Computed values

Crystal & Case & Theory & Remark & Vibrational frequency in the harmonic approximation [1/cm] \\
\hline
H:Si(001)-2×1 & band of the Si-B stretch of BH2 bonded to two Si (mixed with the wag of BH2 bonded to two Si; motion of the slab's own bonds; the higher in wavenumber of 2 such; one mode per cell) at the reacting site after the step BH3(g) + H* → BH2* + H2(g) (at a surface Si atom), 2.4 nm² cell & rev-vdW-DF2 & the product may have lower forms & 655 \\